{"formula": "Al6NbMo", "sg": "Cmmm", "xc": "r2SCAN", "average DOS within approximately ±0.2 eV of the Fermi level [states/eV per atom]": 0.363}
{"formula": "InIrFeZr", "sg": "F-43m", "case": "lattice fixed to that of TiFeIrIn", "xc": "r2SCAN", "remark": "without LO-TO splitting", "ω_max(Γ) [1/cm]": 259}
{"formula": "SnLaZn", "sg": "P4/nmm", "xc": "r²SCAN-L", "calculated bandgap [eV]": 0.00}
{"formula": "Ga3AlP3As", "sg": "Pm", "xc": "PBEsol", "enthalpy of formation [eV/atom]": -0.41}